DFT results

According to HSE06 on r²SCAN geometries, an O atom (bonded to 2 In and 1 Ga; 3.87 Å from the defect) at an O vacancy (charge +2; the missing O was bonded to 1 In and 2 Ga; nearest metals Ga at 1.9 Å, Ga at 2.0 Å, In at 2.6 Å, In at 3.0 Å and Zn at 3.5 Å) in InGaZnO<sub>4</sub> in a low-density amorphous state at 5.24 g/cm³ (remark: such values missed their lab check; a learned potential made the glass) has a ¹⁷O quadrupolar coupling constant C_Q of 4.29 MHz.